DFT results

an O vacancy with added H near the interface of amorphous SiO2 on amorphous InGaZnO4 (1.5 Å into the amorphous SiO2 from interface 2) was studied in HSE06 (remark: one site in one model; includes a wider rearrangement of the stack; an unsure charge correction; the passivant doesn't stay bonded at the defect; not checked against measurements), where its binding energy (positive if bound) relative to interstitial H 4.1 Å into the amorphous SiO2 (Fermi level at the VBM of amorphous InGaZnO4) equals 0.98 eV and its binding energy (positive if bound) relative to interstitial H 4.1 Å into the amorphous SiO2 (Fermi level at the CBM of amorphous InGaZnO4) equals 0.98 eV.